Calculated properties

Task: estimate the LAK result for BeCd3Te2Se2 (Cmm2).
Answer: atomic volume 30 Å^3/atom

Task: estimate the r2SCAN+rVV10 result for the (100) surface of UO3 (P212121) (13.0 Å film).
Answer: electron affinity χ 5.2 eV

Task: estimate the r²SCAN result for Ca3GeN3 (R-3).
Answer: second-order elastic constant C33 138.0 GPa, second-order elastic constant C44 56.81 GPa, Poisson's ratio (Voigt–Reuss–Hill average) 0.223, longitudinal acoustic velocity (polycrystalline average) 6.777 km/s, polycrystalline shear wave velocity 4.049 km/s and Debye characteristic temperature from elastic data 527.0 K

Task: estimate the GGA-PBEsol result for Rb2TeBr4I2 (I4/m).
Answer: atomic volume 37 Å^3/atom

Task: estimate the r²SCAN result for YCuSe2(11-20) surface (P3m1) (t_film = 6.1 Å).
Answer: E_vac − E_VBM 4.7 eV

Q: What does HSE give for the (10-10) surface of HfTiSi (P-62m) (12.0 Å film)?
A: The calculated energy band gap is 0.0 eV.

Task: estimate the HSE result for La4Bi2AsN2(010) surface (C2/m) (t_film = 4.2 Å).
Answer: electronic density of states near the Fermi level (within about 0.2 eV) 0.477 states/eV per atom

Task: estimate the HSE result for Bi substituting for Ti (BiTi) in Cr3Si-type Ti3Pt (substitution level 1/24) (remark: doubtful: it includes the strain energy of another functional's geometry).
Answer: substitution energy E_sub 0.9 eV

Q: What does GGA-PBEsol give for Mg4Sn3GeN8 (P1)?
A: The hole effective mass (harmonic mean over directions) is 0.460 m₀ and the excess enthalpy over a mechanical mixture of Pna21 MgGeN2 and Pna21 MgSnN2 is 8.710 meV/atom.

Task: estimate the r²SCAN result for As substituting for Te (AsTe) in Al2GeTe (I-42d) (substitution level 1/10).
Answer: cell length a 5.953 Å, lattice parameter c 11.91 Å, average distance from the dopant site to its 4 nearest neighbors 2.498 Å and ΔV/V (per-atom volumes) -1.405 %

Q: What does vdW-DF give for Si substituting for In in La2Ag4InGa3 (P-4m2) (1 in 4) (remark: doubtful: it includes the strain energy of another functional's geometry)?
A: The substitution energy E_sub is 0.2 eV.

Task: estimate the HISS result for the (001) surface of NiAu2 (C2/m) (6.7 Å film) (remark: doubtful).
Answer: vacuum work function 4.7 eV